At the LDA level, rutile-type silica shows an energy relative to the P6422 structure of -7.35 meV/atom.